Compound	Space group	Theory	Remark	top zone-centre optical mode [cm^-1]
GaB2P3	P3m1, No. 156	DFT-PBEsol	without LO-TO splitting	752